Calculated properties

crystal & case & method & remark & result \\
\hline
the reaction O2* → 2 O* on Ru(10-15) precovered with 0.6 cymene per nm² & 1.69 nm² cell, cymene: p-cymene & harmonic transition-state theory on r2SCAN+rVV10//rev-vdW-DF2 & the same calculation in rev-vdW-DF2 missed its lab check on clean surfaces' barriers; an adsorbed state may be short-lived; it may split as it lands; the search may have missed a lower arrangement of the layer & log10 of the forward rate coefficient in s⁻¹ at 200 °C 10.4; log10 of the forward rate coefficient in s⁻¹ at 300 °C 10.9; log10 of the forward rate coefficient in s⁻¹ at 400 °C 11.2 \\
Al(CH$_{3}$)$_{3}$Cl_ads + Rh(PF$_{3}$)$_{2}$_ads → Rh(CH$_{3}$)(PF$_{3}$)$_{2}$_ads + Al(CH$_{3}$)$_{2}$Cl_ads over Rh(100) & - & harmonic transition-state theory on RPBE//rev-vdW-DF2 & a ligand is bound by another atom than usual; only an estimate, as no saddle converged & log10 of the forward rate constant in s⁻¹ at 200 °C, per site at unit coverages 4.6; log10 of the forward rate constant in s⁻¹ at 300 °C, per site at unit coverages 6.1; log10 of the forward rate constant in s⁻¹ at 400 °C, per site at unit coverages 7.1 \\
the reaction Ir(C2H4)2(Cp)* → Ir(C2H4)(Cp)* + C2H4* on Ir(211) precovered with 4.4 CO per nm² & 1.82 nm² cell & harmonic transition-state theory on rev-vdW-DF2 & this method missed its lab check on clean surfaces' barriers; an adsorbate's ring lies on the surface, and has nearly left its metal; the barrier may be far too high, as the path may not begin at the reactant's lowest pose & log10 of the forward rate coefficient in s⁻¹ at 200 °C 2.0; log10 of the forward rate coefficient in s⁻¹ at 300 °C 3.7; log10 of the forward rate coefficient in s⁻¹ at 400 °C 4.9; log10 of the reverse rate constant in s⁻¹ at 300 °C, per site at unit coverages -4.9 \\
elementary step MoO$_{2}$Br$_{2}$* + Al* ⟶ MoO$_{2}$Br* + AlBr* on Al-precovered Mo(110) at 14.3 Al per nm² & surface cell area 1.12 nm² & harmonic transition-state theory on optB88-vdW//rev-vdW-DF2 & the same calculation in rev-vdW-DF2 missed its lab check on clean surfaces' barriers; an adsorbed state may be short-lived; it may split as it lands; may be too fast, as any rise to the separated fragments isn't counted & log10 of the forward rate constant in s⁻¹ at 200 °C, per site at unit coverages 8.2; log10 of the forward rate constant in s⁻¹ at 300 °C, per site at unit coverages 9.0; log10 of the forward rate constant in s⁻¹ at 400 °C, per site at unit coverages 9.6 \\